With rev-vdW-DF2, we obtain for CpH adsorbed on N-terminated ε-TaN(10-11) a shortest bond from adsorbate C to surface Ta of 2.17 Å, a shortest bond from adsorbate H to surface Ta of 2.22 Å and a longest C-C bond length within the adsorbate of 1.53 Å.